4H-SiC in P63mc, Pd on Si's site, 4H polytype, hexagonal (h) Si site, charge +2 by PBEsol (remark: from a small supercell, whose images affect the defect strongly) => on-site spring constant k_min of palladium in the most compliant direction 15.9 eV/Å², on-site force constant of Pd along the intermediate principal axis 16.1 eV/Å², largest eigenvalue of the on-site force-constant matrix of Pd 16.1 eV/Å²
isolated Ag adatom on Ti(0001) under 3% biaxial compressive strain by PBEsol (remark: a lower site may have been missed; the program warned about an electronic state; the clean slab's structure differs between functionals) => shortest distance to an Ti atom at the most stable adsorption site 2.66 Å, perpendicular height over the clean surface's highest atom, in the most favorable site 1.65 Å, magnitude of the Hirshfeld atomic spin population N↑ − N↓ of the adatom at the minimum-energy site 0.00 μB